Computed values

Task: estimate the RPBE//rev-vdW-DF2 result for the formation of Al(CH<sub>3</sub>CH(CH<sub>2</sub>)CH<sub>3</sub>)2* and (Cp)* from Al(CH<sub>3</sub>CH(CH<sub>2</sub>)CH<sub>3</sub>)2(Cp)* on RuAl(110) terminated by both Al and Ru atoms (remark: this method puts whole depositions too far uphill; an adsorbate's ring lies on the surface, and has nearly left its metal).
Answer: reaction energy (each species adsorbed separately) -0.56 eV

Task: estimate the RPBE//rev-vdW-DF2 result for the reaction Al(dmap)Cl* → AlCl* + dmap* on Al/Cu-terminated η2-CuAl(001) (axes b < c < a) (dmap: 1-dimethylamino-2-propoxide) (remark: this method puts whole depositions too far uphill).
Answer: reaction energy (each species adsorbed separately) 0.65 eV

Q: What does HSE06-D3(BJ)//r2SCAN+rVV10 give for the reaction O-InMe2* + H → O-InMe* + CH4 (ligand's removal by a hydrogen atom; following O-H* + InMe3 → O-InMe2* + CH4; the grafted In is bonded to one O and one OH of the surface) on SiO<sub>2</sub>(101) (α-cristobalite, 4.9 single silanols/nm²) (simulation box cross-sectional area: 1.63 nm2) (remark: not checked against measurements)?
A: The reaction energy (from the separated reactants to the separated products) is -1.78 eV, the reaction energy (from the separated reactants to the adsorbed products, before desorption) is -1.96 eV and the desorption energy of the gaseous product is 0.18 eV.

Q: What does RPBE//r2SCAN+rVV10 give for the reaction CH3* + H* → CH4(g) (recombinative desorption) at two bonded surface atoms (Ga-CH3 and N-H) on clean GaN(10-10) apart from one Si atom occupying the nearest like top-layer site not bonded to the site (slab model with a 1.32 nm² lateral cell) (remark: not checked against measurements)?
A: The reaction energy (to the separated products) is 1.11 eV, the reaction energy (to the adsorbed products, before desorption) is 1.24 eV and the desorption energy of the gaseous product is -0.12 eV.

Task: estimate the RPBE//rev-vdW-DF2 result for the reaction cyclo[CH(SiCl)CHCHCHCH]* → cyclo[CH(Si)CHCHCHCH]* + Cl* on Si/Ti-terminated Ti5Si3(0001) (remark: not checked against measurements; the program warned about an electronic state).
Answer: reaction energy (each species adsorbed separately) -1.14 eV

Task: estimate the RPBE//rev-vdW-DF2 result for the reaction Al(Cp)* → Al* + (Cp)* on Al-terminated Ni2Al3(10-11) (remark: this method puts whole depositions too far uphill).
Answer: reaction energy (each species adsorbed separately) -0.25 eV

Q: What does ωB97M-V//r2SCAN+rVV10 give for the etch step SF4(g) → 2 F (each on 1 In) + SF2 (on 1 As) (SF4 breaking its S-F bond) on bare InAs(110) (1.57 nm² cell) (remark: not checked against measurements)?
A: The reaction energy (from the separated reactants to the product) is -1.23 eV.

Q: What does r2SCAN+rVV10 give for the etch step *TaCl2 + *Cl → TaCl3(g) (the Ta is an adatom, and takes Cl from the terrace) on Ta(110) with a terrace Cl density of 4.9 per nm² (periodic surface cell, 1.23 nm² in area) (remark: not checked against measurements)?
A: The reaction energy (to the separated products) is 5.09 eV, the reaction energy (to the adsorbed product in its lowest form found) is 0.27 eV and the desorption energy of the gaseous product (from its lowest adsorbed form found) is 4.82 eV.

Task: estimate the optB88-vdW//rev-vdW-DF2 result for the reaction ZrBr4* + AlI2* → AlBrI2* + ZrBr3* on Al-terminated D023-ZrAl3(110) (remark: this method puts whole depositions too far uphill).
Answer: reaction energy (each species adsorbed separately) 0.46 eV

Q: What does rev-vdW-DF2 give for the decomposition of surface-bound HCN to surface-bound CH and nitrogen adatom on Pt(111) (remark: not checked against measurements)?
A: The reaction energy (each species adsorbed separately) is -0.51 eV.

Q: What does rev-vdW-DF2//r2SCAN+rVV10 give for the etch step (*Ge)(*GeH)GeBr2 + Br(g) → (*Ge)GeBr3 + *GeH• (Br• breaking the Ge-Ge chain bond; once the site has reacted with 1 HBr) on Ge(110), with one H on each top Ge atom (1.36 nm² cell) (remark: not checked against measurements; other bonds change too; without the halogen atom's spin-orbit coupling)?
A: The reaction energy (from the separated reactants to the product) is -2.01 eV.

Task: estimate the optB88-vdW//rev-vdW-DF2 result for the reaction HCO* → CO* + H* on Si-terminated HfSi(210) (axes b < c < a) (remark: not checked against measurements).
Answer: reaction energy (each species adsorbed separately) 0.22 eV